InGaZnO4 quenched into the amorphous state at 270 K ps⁻¹, Ga atom (bonded to 4 O; 3.15 Å from the defect) at interstitial H (charge -1; as H on metal; nearest metals Zn at 1.6 Å, Zn at 2.0 Å, In at 2.7 Å, Ga at 2.8 Å and Zn at 3.1 Å); r²SCAN (remark: such values missed their lab check; a learned potential made the glass; usually not the lowest form at this charge; includes a lasting rearrangement of the glass); quadrupole coupling C_Q of ⁷¹Ga -20.3 MHz; field-gradient asymmetry η 0.63
a-GaZnO (Ga:Zn = 1:1), Ga atom (bonded to 4 O at 1.81 to 1.89 Å) (the higher in coupling of 2 such), melt-quench model no. 1, without defects; r2SCAN with semicore states (remark: such values missed their lab check; a learned potential made the glass); quadrupole coupling C_Q of ⁷¹Ga 20.5 MHz
am-Ga2O3, Ga atom (bonded to 4 O at 1.81 to 1.85 Å), melt-quench model no. 2, without defects; r²SCAN (remark: such values missed their lab check; a learned potential made the glass); quadrupole coupling C_Q of ⁷¹Ga 17.9 MHz; field-gradient asymmetry η 0.58
amorphous In-Ga-Zn-O (In:Ga:Zn = 1:3:2), Ga atom (bonded to 5 O at 1.90 to 2.05 Å), melt-quench model no. 1, without defects; HSE06 on r2SCAN geometries (remark: such values missed their lab check; a learned potential made the glass); quadrupole coupling C_Q of ⁷¹Ga 19.1 MHz
a-InGaO (In:Ga = 1:1), Ga atom (bonded to 4 O; 3.77 Å from the defect) at an O vacancy holding two H (charge 0; as two H on metals; the missing O was bonded to 1 In and 2 Ga; nearest metals Ga at 1.9 Å, Ga at 2.0 Å, In at 2.2 Å, In at 3.5 Å and Ga at 3.7 Å); LAK on r2SCAN geometries (remark: such values missed their lab check; a learned potential made the glass); quadrupole coupling C_Q of ⁷¹Ga -21.7 MHz
amorphous In-Ga-Zn-O (In:Ga:Zn = 2:1:1), Ga atom (neighbours O at 1.82, 1.83, 1.86 and 1.92 Å; nearest metal Zn at 3.03 Å; 2.09 Å from the defect) at an O vacancy (charge +2; the missing O was bonded to 1 In, 2 Ga and 1 Zn; nearest metals Ga at 2.1 Å, Ga at 2.2 Å, In at 2.7 Å, Ga at 3.0 Å and Zn at 3.1 Å); HSE06 on r2SCAN geometries (remark: such values missed their lab check; a learned potential made the glass; includes a lasting rearrangement of the glass); quadrupole coupling C_Q of ⁷¹Ga 12.6 MHz; field-gradient asymmetry η 0.57
a-InGaO (In:Ga = 1:5), Ga atom (bonded to 4 O at 1.81 to 1.90 Å), melt-quench model no. 2, without defects; r²SCAN (remark: such values missed their lab check; a learned potential made the glass); quadrupole coupling C_Q of ⁷¹Ga 10.9 MHz; field-gradient asymmetry η 0.63
amorphous In-Ga-Zn-O (In:Ga:Zn = 2:2:1), Ga atom (bonded to 4 O at 1.82 to 1.89 Å) (the higher in coupling of 2 such), melt-quench model no. 4, without defects; HSE06 on r2SCAN geometries (remark: such values missed their lab check; a learned potential made the glass); quadrupole coupling C_Q of ⁷¹Ga 25.5 MHz